Calculated properties

Formula, Symmetry, Case, Method, Remark, Energy of substitution [eV]
Cs2RbAlCl6, No. 225, "K on the Rb site, substitution level 1/4", r2SCAN+D3(BJ), -, -0.15
stannite-type Cu2ZnGeSe4, -, "Pd(Cu), on 1 of 8 sublattice sites", DFT-HSE06, doubtful: it includes the strain energy of another functional's geometry, 1.05